Simulation summary

We ran r²SCAN on GaLi3Fr2O4 (Ibam, #72) and found that its principal component of the electric field gradient at the francium site is -10.6 ×10²¹ V/m², its ηQ(Fr) is 0.11, its principal component of the electric field gradient at the gallium site is 7.95 ×10²¹ V/m², its ηQ(Ga) is 0.01, its Ga quadrupolar coupling magnitude is 32.9 MHz and its highest ν_NQR(Ga) is 16.4 MHz.
When Fe2ZrSiP (I4mm, #107) is calculated with r²SCAN, the principal component of the electric field gradient at the zirconium site is -5.68 ×10²¹ V/m², the ηQ(Zr) is 0.00, the Zr quadrupolar coupling magnitude is 24.2 MHz, the highest ν_NQR(Zr) is 7.25 MHz, the principal component of the electric field gradient at the iron site is 1.17 ×10²¹ V/m² and the ηQ(Fe) is 0.37.
When Pd5YSi2 (Immm, #71) is calculated with r²SCAN, the principal component of the electric field gradient at the yttrium site is -4.24 ×10²¹ V/m², the ηQ(Y) is 0.64, the principal component of the electric field gradient at the silicon site is 3.02 ×10²¹ V/m² and the ηQ(Si) is 0.01.
When ZnPbCs2Br6 (Fm-3m, #225) is calculated with r2SCAN+rVV10, the principal component of the electric field gradient at the cesium site is 0.00 ×10²¹ V/m², the principal component of the electric field gradient at the lead site is 0.00 ×10²¹ V/m², the principal component of the electric field gradient at the zinc site is 0.00 ×10²¹ V/m², the principal component of the electric field gradient at the bromine site is 25.1 ×10²¹ V/m², the ηQ(Br) is 0.00 and the Br quadrupolar coupling magnitude is 187 MHz.